* NbCrAlC (P63mc), Ge_C, 1 out of 8: GGA-PBE electronic DOS in a window of about ±0.4 eV centered on the Fermi energy 0.620 states/eV per atom
* Ga2AlP3 (P3m1), (11-20) face, 3.9 Å thick film: HSE06@PBE theoretical direct gap Eg,dir 2.876 eV
* Y2Al5InN8 (R-3m): PET-OMAD-S+D3(BJ) (machine-learned potential) V/N 10.1 Å^3/atom
* NaLiTaNbO6 (R3): GGA-PBE reciprocal of the direction-averaged inverse hole effective mass 2.983 m0, Voigt–Reuss–Hill shear modulus 57.05 GPa, aggregate Young's modulus Y (VRH) 144.5 GPa, second-order elastic constant C11 188.4 GPa, second-order elastic constant C12 51.39 GPa, second-order elastic constant C13 60.62 GPa